DFT results

1. Sr₆SiGeO₂ (Imm2, orthorhombic), under an applied pressure of 2 GPa: revPBE0 calculated band gap 1.2 eV
2. MgNbZnNi (F-43m, cubic): LAK electronic density of states near the Fermi level (within about 0.2 eV) 0.580 states/eV per atom, average Fermi velocity 3.402 10⁵ m/s
3. YPd (Cmcm, orthorhombic), -2.4% strain applied along the [010] axis: MEAM (force field) volume 21 Å³ per atom
4. Sr5CaGeO8 (Immm): r2SCAN+D3(BJ)-ATM CBM effective mass 0.40 m₀
5. CaMn₂As₂ (P-3m1, trigonal), ε_biax = +3% in the (0001) plane: r2SCAN (remark: not the ground state) magnetic moment 2.0 μ_B/atom
6. In₂Ga₂N₃As (P3m1, trigonal): PET-MAD-S 1.6 (machine-learned potential) G_Hill 46.76 GPa, aggregate Young's modulus Y (VRH) 124.2 GPa, elastic modulus C11 185.2 GPa, elastic modulus C12 89.45 GPa, elastic modulus C13 78.78 GPa, elastic modulus C33 218.9 GPa
7. LaSc₄ (I4/mmm, tetragonal), -1.2% strain applied along the [001] axis: PBEsol min. optical phonon freq. at Γ (imag. as negative) 60.27 1/cm
8. GaAlS₃ (R3c, rhombohedral): LDA volume 17 Å³ per atom
9. ScCuO2 (P-421m): r2SCAN+D3(BJ) ΔE_f -2.4 eV/atom
10. Na₂Te₅ (C2/m, monoclinic): r2SCAN (remark: without LO-TO splitting) top zone-centre optical mode 172 1/cm
11. strontium thioaluminate (I422, tetragonal): LDA directionally averaged hole effective mass (harmonic mean) 1.364 m₀
12. lithium tetraiodoaluminate (I-4, tetragonal): r2SCAN CBM effective mass 0.91 m₀